Calculated properties

[r2SCAN+rVV10 with HSE06 band edges] film of CaPdF₆ (011̄2) [R3̄] on copper tantalum sulfide (110) [P4̄3m]: valence offset (film less substrate) = -2.99 eV, conduction offset (film less substrate) = -1.40 eV
[r2SCAN+rVV10 with HSE06 band edges] film of InGaAs₂ (001) [P4̄m2] [zincblende (100)] on gallium arsenide (100) [F4̄3m], coincidence cell 2 (remark: not checked against measurements): valence offset (film less substrate) = 0.08 eV, conduction offset (film less substrate) = -0.66 eV
[r2SCAN+rVV10] film of indium phosphide (100) [F4̄3m] on copper(I) iodide (100) [F4̄3m], coincidence cell 2 (remark: not checked against measurements): valence offset (film less substrate) = -1.21 eV, conduction offset (film less substrate) = -1.69 eV
[r2SCAN meta-GGA] amorphous-SiO₂/mostly crystalline HfO₂ interface with a layer of actinium oxide (remark: a learned potential made the glass): threshold shift = -0.705 V, added thickness = 3.351 Å, energy per cation from its crystalline oxide = -0.646 eV
[r2SCAN meta-GGA] silicon (110) covered by palladium monogermanide: interface energy = 0.51 J/m²
[a dielectric-dependent hybrid + SOC] interface of silver niobate with K₀.₅Na₀.₅TaO₃, (001) orientation, at the in-plane lattice constant of AgNbO₃: hole barrier from the first layer into the second = 0.999 eV, calculated first layer's gap = 2.263 eV, calculated second layer's gap = 3.977 eV
[r2SCAN+rVV10] Cmcm CaAg(010) on P63/mmc CaIn2P2(10-12) (remark: this method failed a lab check: work of separation): work of separation = 1.78 J/m²
[r2SCAN with HSE06 band edges] CaGe2 on ZnO(10-10) (remark: this method failed its lab check): electron barrier = -0.14 eV, hole barrier = 2.64 eV